{"compound": "intermetallic TiGa2Al", "space_group": "I-4m2, No. 119", "system": "same cell size and shape as ZrGa2Al", "method": "DFT (r2SCAN)", "mean distance to the closest neighbouring atom [Å]": 2.748, "avg. NN distance at the Ti site (12 neighbors) [Å]": 2.916}
{"compound": "GaAl3P2As2", "space_group": "R3m", "system": "on the lattice of GaAl3P2Sb2", "method": "DFT (r2SCAN)", "mean distance to the closest neighbouring atom [Å]": 2.501, "avg. NN distance at the As site (4 neighbors) [Å]": 2.546}
{"compound": "stannite Cu2ZnGeS4", "space_group": "I-42m", "system": "-1.5% biaxial strain in the (001) plane, other dimensions held", "method": "hybrid DFT (HSE06)", "mean distance to the closest neighbouring atom [Å]": 2.257, "smallest first-neighbour distance of sulfur [Å]": 2.228, "longest S bond length in the first coordination shell [Å]": 2.339}
{"compound": "Ga2SiTe", "space_group": "I-42d", "system": "+2% uniaxial strain along [001], other dimensions held", "method": "DFT (r2SCAN)", "mean distance to the closest neighbouring atom [Å]": 2.502, "smallest first-neighbour distance of gallium [Å]": 2.416, "longest Ga bond length in the first coordination shell [Å]": 2.416}
{"compound": "intermetallic SrPt2Cu3", "space_group": "P6/mmm, No. 191", "system": "same cell size and shape as SrPt2Au3", "method": "DFT (r2SCAN)", "mean distance to the closest neighbouring atom [Å]": 2.838, "avg. NN distance at the Cu site (8 neighbors) [Å]": 2.780}
{"compound": "RhPt3", "space_group": "Pm-3m", "method": "DFT (r2SCAN)", "mean distance to the closest neighbouring atom [Å]": 2.762, "lattice parameter along the a axis [Å]": 3.906, "avg. NN distance at the Rh site (12 neighbors) [Å]": 2.762}
{"compound": "B7N4As3", "space_group": "I-4m2", "system": "on the lattice of B7N4P3", "method": "DFT (r2SCAN)", "mean distance to the closest neighbouring atom [Å]": 1.729, "avg. NN distance at the As site (4 neighbors) [Å]": 1.900}
{"compound": "Ga5P3As2", "space_group": "I-4m2, No. 119", "system": "same cell size and shape as In5P3As2", "method": "DFT (r2SCAN)", "mean distance to the closest neighbouring atom [Å]": 2.582, "avg. NN distance at the Ga site (4 neighbors) [Å]": 2.593}
{"compound": "intermetallic IrPd3Cu4", "space_group": "P4/mmm, No. 123", "system": "same cell size and shape as IrPd3Zn4", "method": "DFT (r2SCAN)", "mean distance to the closest neighbouring atom [Å]": 2.611, "mean distance between the Cu site and its first-shell neighbors [Å]": 2.725}
{"compound": "L10 MnPd", "space_group": "P4/mmm", "system": "-2.25% uniaxial strain along [110], other dimensions held", "method": "DFT (r2SCAN)", "mean distance to the closest neighbouring atom [Å]": 2.653, "smallest first-neighbour distance of manganese [Å]": 2.653, "longest Mn bond length in the first coordination shell [Å]": 3.153}
{"compound": "TiCuAl2", "space_group": "P4/mmm", "system": "on the lattice of ScCuAl2", "method": "DFT (r2SCAN)", "mean distance to the closest neighbouring atom [Å]": 2.826, "avg. NN distance at the Ti site (12 neighbors) [Å]": 2.836}
{"compound": "intermetallic RuNi2Cu", "space_group": "P-6m2, No. 187", "system": "under uniaxial strain of -2.25% in the [1-100] direction, other dimensions fixed", "method": "DFT (r2SCAN)", "mean distance to the closest neighbouring atom [Å]": 2.495, "smallest first-neighbour distance of ruthenium [Å]": 2.515, "longest Ru bond length in the first coordination shell [Å]": 2.576}
{"compound": "cadmium gallium bismuth telluride (CdGaBiTe)", "space_group": "R3m, No. 160", "system": "same cell size and shape as CdAlBiTe", "method": "DFT (r2SCAN)", "mean distance to the closest neighbouring atom [Å]": 2.742, "avg. NN distance at the Ga site (4 neighbors) [Å]": 2.743}
{"compound": "yttrium aluminum fluoride (YAlF6)", "space_group": "Fm-3m, No. 225", "system": "biaxially strained by +3% in the (001) plane, cell otherwise fixed", "method": "DFT (r2SCAN)", "mean distance to the closest neighbouring atom [Å]": 1.874, "smallest first-neighbour distance of aluminum [Å]": 1.802, "longest Al bond length in the first coordination shell [Å]": 1.854}
{"compound": "AgNO3", "space_group": "R-3c, No. 167", "system": "shear strain of +4.5% between the [0001] and [11-20] directions", "method": "DFT (r2SCAN)", "mean distance to the closest neighbouring atom [Å]": 1.486, "smallest first-neighbour distance of oxygen [Å]": 1.255, "longest O bond length in the first coordination shell [Å]": 1.258}
{"compound": "lanthanum cobalt nickel phosphide (LaCoNiP2)", "space_group": "I-4m2, No. 119", "system": "biaxially strained by +2% in the (001) plane, cell otherwise fixed", "method": "DFT (r2SCAN)", "mean distance to the closest neighbouring atom [Å]": 2.446, "smallest first-neighbour distance of lanthanum [Å]": 3.191, "longest La bond length in the first coordination shell [Å]": 3.393}
{"compound": "In2Al2NP3", "space_group": "C2, No. 5", "system": "same cell size and shape as Ga2Al2NP3", "method": "hybrid DFT (HSE06)", "mean distance to the closest neighbouring atom [Å]": 2.078, "mean distance between the In site and its first-shell neighbors [Å]": 2.151}
{"compound": "antiperovskite Gd3AlC", "system": "biaxially strained by -3.6% in the (001) plane, cell otherwise fixed", "method": "DFT (PBEsol)", "mean distance to the closest neighbouring atom [Å]": 2.561, "smallest first-neighbour distance of gadolinium [Å]": 2.349, "longest Gd bond length in the first coordination shell [Å]": 2.436}
{"compound": "intermetallic Nb2VMn3", "space_group": "P4/mmm, No. 123", "system": "biaxially strained by +3% in the (110) plane, cell otherwise fixed", "method": "DFT (r2SCAN)", "mean distance to the closest neighbouring atom [Å]": 2.600, "smallest first-neighbour distance of manganese [Å]": 2.557, "longest Mn bond length in the first coordination shell [Å]": 3.185}
{"compound": "intermetallic Ta2Cr3Mn", "space_group": "R-3m, No. 166", "system": "same cell size and shape as Ta2V3Mn", "method": "DFT (r2SCAN)", "mean distance to the closest neighbouring atom [Å]": 2.592, "avg. NN distance at the Cr site (6 neighbors) [Å]": 2.491}
{"compound": "Ag2PbS3", "space_group": "Cmc21", "system": "on the lattice of Ag2GeS3", "method": "DFT (PBEsol)", "mean distance to the closest neighbouring atom [Å]": 2.666, "avg. NN distance at the Pb site (4 neighbors) [Å]": 2.892}
{"compound": "VCrIr3Mn3", "space_group": "P-6m2", "method": "DFT (r2SCAN)", "remark": "doubtful: a missing or small moment may come from starting with too little spin, or none", "mean distance to the closest neighbouring atom [Å]": 2.537, "lattice parameter along the a axis [Å]": 5.269, "unit-cell parameter c [Å]": 4.128, "avg. NN distance at the Mn site (12 neighbors) [Å]": 2.599}
{"compound": "SnSi2Ge3", "space_group": "P3m1, No. 156", "system": "biaxially strained by -1.5% in the (0001) plane, cell otherwise fixed", "method": "DFT (PBEsol)", "mean distance to the closest neighbouring atom [Å]": 2.429, "smallest first-neighbour distance of silicon [Å]": 2.394, "longest Si bond length in the first coordination shell [Å]": 2.579}
{"compound": "Cs2CdTe2", "space_group": "Ibam", "system": "on the lattice of Fr2CdTe2", "method": "DFT (r2SCAN)", "mean distance to the closest neighbouring atom [Å]": 3.306, "avg. NN distance at the Cs site (8 neighbors) [Å]": 4.005}